compound	system	method	remark	⁷¹Ga C_Q [MHz]
amorphous InGaZnO4 (cooled at 3 K/ps)	Ga atom (bonded to 4 O; to 5 O without the defect; 2.98 Å from the defect) at an O vacancy holding one H (charge -1; as H on metal; the missing O was bonded to 1 Ga and 2 Zn; nearest metals Ga at 1.8 Å, Zn at 2.0 Å, Zn at 2.7 Å, Ga at 3.0 Å and Ga at 3.3 Å)	LAK on r2SCAN geometries	such values missed their lab check; a learned potential made the glass; metals trap two of the electrons, and in HSE06 such forms are almost never as stable as charge +1; includes a lasting rearrangement of the glass; the sign means little, as η is near 1	-18.0